Simulation summary

GaFeLi₂O₄ (space group P2/m, #10), (111) facet
functional: RPBE
remark: on (111), C next to Ga, O to Fe
barrier to splitting gaseous CO2 in RPBE: 2.796 eV
transition-state energy for splitting CO2 in RPBE: 2.80 eV

PtSeS (space group P3m1, #156), (112̄0) facet
functional: RPBE
remark: on (11−20), C next to Pt, O to Se
barrier to splitting gaseous CO2 in RPBE: 1.797 eV

chalcopyrite AgGaSe2 (space group I-42d), (110) surface
functional: RPBE
remark: on (110), C next to Se, O to Ga
barrier to splitting gaseous CO2 in RPBE: 1.933 eV
energy of CO2's fragments side by side in RPBE: 1.54 eV
transition-state energy for splitting CO2 in RPBE: 1.93 eV

KPdSn3 (space group I4mm), (001) surface
functional: RPBE
remark: on the Pd side of (001), C next to Pd, O to Pd and Sn
barrier to splitting gaseous CO2 in RPBE: 2.106 eV
energy of CO2's fragments side by side in RPBE: 1.33 eV
transition-state energy for splitting CO2 in RPBE: 2.11 eV

AlLi₆ (space group R3̄m, #166), (0001) facet
functional: RPBE
remark: on (0001), with the saddle 1.47 eV below the gas
barrier to splitting gaseous CO2 in RPBE: 0.00 eV

FeRh6In3 (space group P21/m), (010) surface
functional: RPBE
remark: on (010), C next to Rh, O to Fe and Rh
barrier to splitting gaseous CO2 in RPBE: 0.786 eV
transition-state energy for splitting CO2 in RPBE: 0.79 eV

SnIn₂ZnAs₄ (space group I4̄2m, #121), (102) facet
functional: RPBE
remark: on (102), C next to Sn, O to As and In
barrier to splitting gaseous CO2 in RPBE: 2.031 eV
transition-state energy for splitting CO2 in RPBE: 2.03 eV

InGeSb (space group P-3m1), (01-12) surface
functional: RPBE
remark: on (01−12), nearest to Ge
barrier to splitting gaseous CO2 in RPBE: 1.938 eV
energy of CO2's fragments side by side in RPBE: 1.65 eV
transition-state energy for splitting CO2 in RPBE: 1.94 eV

InSbSe (space group Pm, #6), (010) facet
functional: RPBE
remark: on (010), C next to In, O to In and Sb
barrier to splitting gaseous CO2 in RPBE: 2.035 eV
transition-state energy for splitting CO2 in RPBE: 2.03 eV

ZrNiZn4 (space group Pmma), (001) surface
functional: RPBE
remark: on the Ni side of (001), C nearest to Ni, O to Zr
barrier to splitting gaseous CO2 in RPBE: 0.114 eV

AlIn₇Sb₈ (space group F4̄3m, #216), (110) facet
functional: RPBE
remark: on the In3AlSb4 side of (110), nearest to Al
barrier to splitting gaseous CO2 in RPBE: 1.98 eV